orthorhombic Cu2GeSe3 (space group Imm2), Li substituting for Ge, 1 in 5 | PET-OMat-S (machine-learned potential) | substitutional energy: -0.90 eV